At the r²SCAN level, Nb$_{5}$AsTe$_{2}$ (Pm, No. 6) (long dopant–dopant distance) shows a shortest distance between the two As atoms of 4.931 Å.
According to PBEsol, Sn$_{2}$Ge$_{2}$AsO$_{7}$ (Cm, No. 8) (pair arrangement: intermediate) has a shortest distance between the two As atoms of 2.236 Å.